DFT results

compound & space group & system & theory & remark & result \\
\hline
Ag$_6$Pd$_2$Pt & C2/m & (100) face, 4.2 Å film & hybrid DFT (HSE06) & doubtful: it includes the strain energy of another functional's geometry & surface energy 1.1 J/m2 \\
InLa$_2$O$_6$Sc & P2$_1$/c & Sn substitutional on In, 1 in 4 & DFT (r2SCAN) & - & lattice constant a 8.219 Å; lattice constant b 5.713 Å; lattice constant c 5.887 Å; mean distance from the doped site to its 6 nearest neighbours 2.164 Å; change in volume per atom 0.855 % \\
AgOSeY & R$\bar{3}$m & (11$\bar{2}$0) face, 7.9 Å film & HISS & - & calculated smallest direct gap 2.407 eV \\
M-gadolinium orthoniobate & - & Te substitutional on Nb, 1 in 4 & DFT-PBEsol & - & largest spin moment on one atom 6.880 μB \\
AlB2-type hafnium diboride & - & Te substitutional on B, 1 in 16 & DFT (LDA) & doubtful: it includes the strain energy of another functional's geometry & substitution energy 10.4 eV \\
Al$_4$Ca$_3$Pd$_4$ & I$\bar{4}$2m & neutral Ca vacancy (site 2 of 2), 33-atom cell & DFT-PBEsol & - & density of states within about 0.4 eV of the Fermi level 0.479 states/eV per atom \\
GeBiTe3 & P-1 & Al substituting for Ge, 1 in 6 & MACE-MPA-0 (machine-learned potential) & - & substitution energy -0.6 eV \\
ordered In$_{0.2}$Ga$_{0.8}$As & I$\bar{4}$m2 & - & DFT-PBEsol & - & shear modulus (Hill average) 38.48 GPa; Young's modulus (Hill average) 96.62 GPa; elastic constant C11 124.1 GPa; elastic constant C12 24.52 GPa; elastic constant C13 48.24 GPa; elastic constant C33 102.6 GPa \\